{"compound": "NbV4Co", "space_group": "F-43m", "method": "HISS", "computed band gap [eV]": 0.00}
{"compound": "AuH₆LiRb₂", "space_group": "I4/mmm, no. 139", "system": "[100] axis strained uniaxially by -1%", "method": "r2SCAN", "computed band gap [eV]": 2.82}
{"compound": "CV2", "space_group": "Pbcn", "system": "at 5 GPa", "observed": "VC0.5 (alloy, orthorhombic, Pbcn) at ambient pressure: band gap = 0 eV (a metal, no gap)", "method": "vdW-DF-C09", "computed band gap [eV]": 0.00}
{"compound": "AsTa", "space_group": "Fm3̄m, no. 225", "method": "HISS", "computed band gap [eV]": 0.00}
{"compound": "Fe₄Ga₃Zn", "space_group": "R3̄m, no. 166", "system": "[11̄00] axis strained uniaxially by -0.8%", "method": "PBEsol+DMFT", "computed band gap [eV]": 0.00}
{"compound": "Cl₃CoTl", "space_group": "P6₃/mmc, no. 194", "system": "parallel spin alignment", "method": "r2SCAN", "computed band gap [eV]": 0.54}
{"compound": "Mo₁₅Ti", "space_group": "Pm3̄m, no. 221", "method": "WC", "computed band gap [eV]": 0.00}
{"compound": "Rb₂SnTe₄Zn", "space_group": "I4̄2m, no. 121", "method": "HSE06", "computed band gap [eV]": 1.59}
{"compound": "AsPSnZn", "space_group": "I2₁2₁2₁, no. 24", "system": "[100] axis strained uniaxially by +3.6%", "method": "evGW@r2SCAN", "computed band gap [eV]": 1.00}
{"compound": "Hg₄Mg₂SSe₅", "space_group": "P3m1, no. 156", "method": "ωB97X", "computed band gap [eV]": 4.47}
{"compound": "Cl₆PuTl₂", "space_group": "P3̄m1, no. 164", "method": "HSE06", "computed band gap [eV]": 2.96}
{"compound": "Br₆Rb₂Se", "space_group": "Fm3̄m, no. 225", "system": "constrained to the Rb₂SeCl₆ lattice", "method": "HSEsol", "computed band gap [eV]": 2.04}
{"compound": "AgCdCuSe₂SiTe₂", "space_group": "Ama2, no. 40", "method": "WC", "remark": "doubtful: the gap is so narrow that the bands may be crossed or inverted", "computed band gap [eV]": 0.07}
{"compound": "Bi₂CdS₄", "space_group": "R3̄m, no. 166", "method": "N12-SX", "computed band gap [eV]": 1.69}
{"compound": "Au₆MgTa", "space_group": "P4/mmm, no. 123", "method": "HISS", "computed band gap [eV]": 0.00}
{"compound": "ordered Ba₀.₅Sr₀.₅AgP", "space_group": "P3̄m1, no. 164", "method": "B3PW91", "computed band gap [eV]": 1.20}
{"compound": "Cu₃Fe₄Pt₂", "space_group": "Imm2, no. 44", "system": "constrained to the Fe₄Pd₃Pt₂ lattice", "method": "PBEsol", "computed band gap [eV]": 0.00}
{"compound": "Al3SbO7", "space_group": "R3m", "system": "on the lattice of Al3PO7", "method": "r2SCAN", "remark": "doubtful: two programs disagree under PBEsol", "computed band gap [eV]": 2.37}
{"compound": "BiC₃LuN₆", "space_group": "R3, no. 146", "system": "(0001)-plane biaxial strain: +2%, cell clamped out of plane", "method": "HSE06", "computed band gap [eV]": 3.98}
{"compound": "Mg₄PbSSe₄", "space_group": "R3m, no. 160", "method": "r2SCAN", "computed band gap [eV]": 1.73}
{"compound": "C₂NOZr₄", "space_group": "R3̄m, no. 166", "method": "r2SCAN", "computed band gap [eV]": 0.00}
{"compound": "ordered Hf₀.₇₅Zr₀.₂₅Sb₀.₅As₀.₅", "space_group": "P3̄m1, no. 164", "method": "HSE06", "computed band gap [eV]": 0.00}
{"compound": "Cl₂HgNO₃Rb", "space_group": "P6₃/mmc, no. 194", "method": "optB88-vdW", "computed band gap [eV]": 3.28}
{"compound": "rutile O₂Sn", "space_group": "P4₂/mnm, no. 136", "system": "(100)-plane biaxial strain: +3%, cell clamped out of plane", "observed": "unstrained O2Sn (P42/mnm): band gap = 3.6 eV (bulk)", "method": "vdW-DF3-opt1", "computed band gap [eV]": 0.35}
{"compound": "AuPF6", "space_group": "C2/c", "method": "r2SCAN", "remark": "doubtful: it relaxed to a cell whose proportions differ from the given one's by over 8%", "computed band gap [eV]": 2.39}
{"compound": "Ba3Sr3Ir3Al2Ga", "space_group": "Cm", "system": "-1.6% uniaxial strain along [010]", "method": "HSE06", "computed band gap [eV]": 0.00}
{"compound": "C₃Hf₃NNb", "space_group": "Amm2, no. 38", "method": "LDA", "computed band gap [eV]": 0.00}
{"compound": "MgCd3TeSe3", "space_group": "Cm", "method": "r2SCAN", "computed band gap [eV]": 1.25}
{"compound": "S₁₂WY₆", "space_group": "R3̄, no. 148", "system": "-2.4% biaxial strain parallel to (0001)", "method": "r2SCAN0", "computed band gap [eV]": 2.04}
{"compound": "I₅Nb", "space_group": "P1̄, no. 2", "system": "at 4 GPa", "observed": "I5Nb (phase not stated) at ambient pressure: band gap = 1.0 eV", "method": "HSE12", "computed band gap [eV]": 1.08}
{"compound": "Cu₆PbS₈W", "space_group": "F4̄3m, no. 216", "system": "constrained to the Cu₆PbWSe₈ lattice", "method": "CAM-B3LYP", "computed band gap [eV]": 2.74}
{"compound": "ordered Hf₀.₂Ti₀.₈C", "space_group": "R3̄m, no. 166", "system": "[112̄0] axis strained uniaxially by +3%", "method": "v2-sregTM", "computed band gap [eV]": 0.00}